Computed values

* Ba3Ho2O6 in I4/mmm: PBEsol Hubbard-I f-to-conduction-band excitation energy 5.8 eV
* hexagonal UPt3: PBEsol Hubbard-I f-to-conduction-band excitation energy 2.8 eV
* Sm2MgPdO6 in P21/c: PBEsol Hubbard-I f-to-conduction-band excitation energy 6.4 eV
* perovskite PrScO3: PBEsol Hubbard-I f-to-conduction-band excitation energy 5.5 eV